Calculated properties

Formula	Space group	Method	Result
Sc2Ru5B2As	P4/mbm	r2SCAN	Sc 3d projected DOS at the Fermi level (states/eV per Sc atom) 0.28; Ru 4d projected DOS at the Fermi level (states/eV per Ru atom) 0.81; B 2p projected DOS at the Fermi level (states/eV per B atom) 0.11; As 4s projected DOS at the Fermi level (states/eV per As atom) 0.011; As 4p projected DOS at the Fermi level (states/eV per As atom) 0.11
orthorhombic La3Zn2Ge2	Immm, No. 71	r2SCAN	La 5d projected DOS at the Fermi level (states/eV per La atom) 0.71; La 4f projected DOS at the Fermi level (states/eV per La atom) 0.049; Zn 3d projected DOS at the Fermi level (states/eV per Zn atom) 0.008; Ge 4s projected DOS at the Fermi level (states/eV per Ge atom) 0.006; Ge 4p projected DOS at the Fermi level (states/eV per Ge atom) 0.086